First-principles data

compound, space group, system, method, remark, result
WVS4, No. 187, -, PBE+D3(BJ), -, enthalpy of formation -0.97 eV atom⁻¹
matlockite (PbFCl), -, "(100) facet, t_film = 10.2 Å", DFT (PBEsol), -, mean nearest-neighbour (NN) spacing 2.582 Å; separation of the film's two opposite outermost atomic planes 8.157 Å; shortest interatomic distance d_min 2.276 Å
CsCl-type MgAu, -, "(110) facet, t_film = 4.6 Å", DFT (PBE), doubtful: it includes the strain energy of another functional's geometry, surface formation energy 0.77 J m⁻²
WAlAs, No. 107, -, DFT (PBEsol), -, a-axis length 3.283 Å; lattice parameter c 8.285 Å; ρ_calc 10.63 g/cm³; mean nearest-neighbour (NN) spacing 2.656 Å; shortest interatomic distance d_min 2.639 Å
alpha-ThSi2-type LaSi2, I41/amd, "neutral La vacancy, 30-atom cell, La-rich", DFT (PBE), doubtful: it includes the strain energy of another functional's geometry, formation enthalpy 3.54 eV
rhombohedral graphite (C), R-3m, "B substituting for C, 12.5% B", rev-vdW-DF2, -, a-axis length 2.520 Å; lattice parameter c 9.559 Å; average of the 3 shortest interatomic distances from the doping site 1.498 Å; ΔV/V (per-atom volumes) 0.939 %
TaSn2S5Se, -, "V_Se^0 in a sheet, calculated in a cell of 36 atoms", DFT (PBE), -, DOS within ~0.4 eV of E_F 0.172 states/eV per atom
BaSrAl8, No. 12, "Zn_Al (site 3 of 3), sublattice concentration 1/24", DFT (PBE), -, calculated gap between the highest occupied and lowest unoccupied levels 0.000 eV
Pt6CoNiGe4Si4, No. 8, -, DFT (PBEsol), doubtful: it includes the strain energy of another functional's geometry, formation energy referenced to the Pm phases of Pt3NiGe2Si2 and Pt3CoGe2Si2 -1.324 meV per atom
Sc3In2GaN6, C2/m, "(010) surface, 4.8 Å film", r2SCAN meta-GGA, -, work function 3.93 eV
lanthanum lutetium oxide (LaLuO3), No. 156, "(11-20) facet, t_film = 5.6 Å", DFT (PBE), -, ionization energy 4.13 eV
CoNiSi4, R-3m, "(11-20) surface, 7.5 Å film", DFT (PBEsol), -, work function 5.03 eV
SnSi5, I-4m2, -, PET-MAD-S 1.6 (machine-learned potential), -, enthalpy of formation 0.09 eV atom⁻¹
SiGe, Imm2, "(010) surface, 11.9 Å film, hydrogen-capped", DFT (PBE), -, nucleus-to-nucleus film thickness excluding hydrogen atoms 9.890 Å; shortest distance between non-H atoms 2.360 Å
cobalt aluminum oxide spinel, -, "Au_Co, sublattice concentration 1/4", DFT (PBEsol), -, a-axis length 8.198 Å; average of the 4 shortest interatomic distances from the doping site 2.137 Å; ΔV/V (per-atom volumes) 3.251 %
HfZr3Au6In6, No. 42, "V_In^0 (next to 6 Au, 1 Hf, 2 In and 3 Zr), 32-atom host supercell, chemical potentials taken from the elemental phases", r2SCAN meta-GGA, doubtful: it includes the strain energy of another functional's geometry, formation enthalpy 1.71 eV